First-principles data

ScBa2TaO6 [P4/mmm], ordering with P4/mmm symmetry, 67% of pairs unlike
functional: SevenNet-0 (machine-learned potential)
G_Hill: 85.82 GPa
aggregate Young's modulus Y (VRH): 214.1 GPa
maximum zone-centre phonon frequency ω_max of the modelled cell: 773.9 cm^-1
energy relative to the Pmm2 ordering: -33.59 meV/atom
Poisson's ratio (Voigt–Reuss–Hill average): 0.248
aggregate compressional wave velocity V_P: 6.104 km s⁻¹